The reaction C2H5S* → C2H4 + SH* at a full inhibitor layer of diethyl sulfide (bound by Et2S → C2H5S* + C2H5*; 2.5 per nm²) on Ru (0001), bare (1.57 nm² cell) was studied in transition-state theory on rev-vdW-DF2//r2SCAN+rVV10 (remark: r2SCAN+rVV10 missed its lab check on layers' densities and losses; the loss may only thin the layer; the reference surface relaxed to a lower form; with estimated vibrations), where its log10 of the net rate per site in s⁻¹, ignoring competing reactions (150 °C) equals -2.5, its log10 of the net rate per site in s⁻¹, ignoring competing reactions (250 °C) equals 0.5, its log10 of the net rate per site in s⁻¹, ignoring competing reactions (350 °C) equals 2.6 and its log10 of the net rate per site in s⁻¹, ignoring competing reactions (450 °C) equals 4.1.

Within transition-state theory on rev-vdW-DF2//r2SCAN+rVV10, the reaction MoO2Cl2 → MoO2Cl* + Cl* at a full inhibitor layer of 1,2-ethanedithiol (bound by ethanedithiol → C2H5S2* + ½ H2; 3.4 per nm²), less one molecule per cell, on pristine TiN(100) (1.78 nm² cell, gas at 10 Pa) (remark: not checked against measurements; an unconfirmed saddle; other bonds change too; the product can fall back, so it assumes a further step that takes 1 s; the reference layer relaxed to a lower form; with estimated vibrations) is found to have a log10 of the net rate per site in s⁻¹, ignoring competing reactions (250 °C) of 4.2, a log10 of the net rate per site in s⁻¹, ignoring competing reactions (400 °C) of 4.0 and a log10 of the net rate per site in s⁻¹, ignoring competing reactions (550 °C) of 3.5.

Within transition-state theory on rev-vdW-DF2//r2SCAN+rVV10, the reaction [C6H5O3P]H* + MoCl5 → [C6H5O3P]MoCl4* + HCl at a full inhibitor layer of phenylphosphonic acid (bound by PhPO3H2 → PC6H6O3* + ½ H2; 2.0 per nm²) on W (110), bare (1.48 nm² cell, gas at 10 Pa) (remark: not checked against measurements; the adsorbed precursor is ionized, so this holds only at about one per cell; with estimated vibrations) is found to have a log10 of the net rate per site in s⁻¹, ignoring competing reactions (250 °C) of 4.1, a log10 of the net rate per site in s⁻¹, ignoring competing reactions (400 °C) of 4.1 and a log10 of the net rate per site in s⁻¹, ignoring competing reactions (550 °C) of 4.0.

The reaction N-H* + Ru(EtCp)2 → N-Ru(EtCp)* + EtCpH (Ru(EtCp)2 = bis(ethylcyclopentadienyl)ruthenium) on aminated m-HfO2(001) with 3.8 bridging NH2/nm² and 3.8 bridging OH/nm² (1.06 nm² cell, gas at 10 Pa) was studied in transition-state theory on HSE06-D3(BJ)//r2SCAN+rVV10 (remark: r2SCAN+rVV10 missed its lab check on sticking probabilities; crowded by its periodic images; the slab has a lower form; with estimated vibrations), where its log10 of the net rate per site in s⁻¹, ignoring competing reactions (150 °C) equals -17.2, its log10 of the net rate per site in s⁻¹, ignoring competing reactions (250 °C) equals -14.0, its log10 of the net rate per site in s⁻¹, ignoring competing reactions (350 °C) equals -11.9 and its log10 of the net rate per site in s⁻¹, ignoring competing reactions (450 °C) equals -10.3.

The reaction C6H13S* → C6H13* + S* at a full inhibitor layer of hexanethiol (bound by HexSH → C6H13S* + ½ H2; 6.1 per nm²) on Cu (111), bare (1.48 nm² cell) was studied in transition-state theory on rev-vdW-DF2//r2SCAN+rVV10 (remark: r2SCAN+rVV10 missed its lab check on layers' densities and losses; the product can fall back, so it assumes a further step that takes 1 s; the products may lie far above their lowest places; with estimated vibrations), where its log10 of the net rate per site in s⁻¹, ignoring competing reactions (150 °C) equals -15.2.

Within transition-state theory on ωB97M-V//r2SCAN+rVV10, the reaction O-H* + Ir(MeCp)(chd) → O-Ir(chd)* + MeCpH (Ir(MeCp)(chd) = (1,3-cyclohexadiene)(methylcyclopentadienyl)iridium) at a full inhibitor layer of (dimethylamino)trimethylsilane (bound by SiMe3(NMe2) + H* → SiC3H9* + C2H7N; 0.7 per nm²) on methylated amorphous SiO2 (a model of SiOCH), with 2.8 Si-CH3 and 1.4 OH per nm² (1.45 nm² cell, gas at 10 Pa) (remark: not checked against measurements; one patch of a glass that a learned potential made; the slab may have a lower form; with estimated vibrations) is found to have a log10 of the net rate per site in s⁻¹, ignoring competing reactions (150 °C) of -18.1, a log10 of the net rate per site in s⁻¹, ignoring competing reactions (250 °C) of -14.6 and a log10 of the net rate per site in s⁻¹, ignoring competing reactions (350 °C) of -12.4.

The reaction [C2H3O2]* + MoO2(acac)2 → acac* + [C2H3O2]MoO2(acac)* (MoO2(acac)2 = bis(acetylacetonato)dioxomolybdenum) at a full inhibitor layer of acetic acid (bound by AcOH + OH* → C2H3O2* + H2O; 5.4 per nm²), less one molecule per cell, on amorphous Al2O3 surface with an OH density of 7.2 nm⁻² (1.11 nm² cell, gas at 10 Pa) was studied in transition-state theory on HSE06-D3(BJ)//r2SCAN+rVV10 (remark: not checked against measurements; from a constrained structure, not a true saddle; one patch of a glass that a learned potential made; the product can fall back, so it assumes a further step that takes 1 s; the reference layer relaxed to a lower form; the slab has a lower form; with estimated vibrations), where its log10 of the net rate per site in s⁻¹, ignoring competing reactions (150 °C) equals -23.7, its log10 of the net rate per site in s⁻¹, ignoring competing reactions (250 °C) equals -22.5 and its log10 of the net rate per site in s⁻¹, ignoring competing reactions (350 °C) equals -21.7.